First-principles data

Formula & Space group & Case & Theory & Remark & Calculated smallest direct gap [eV] \\
\hline
Ba2 La1 O6 Ta1 & C2/m & P = 10 GPa & HSE06 & - & 5.332 \\
ordered Sc0.75Al0.25N & Cmmm & biaxial ε∥ = -1%, (001) plane & PBEsol & doubtful: the gap is so narrow that the bands may be crossed or inverted & 0.097 \\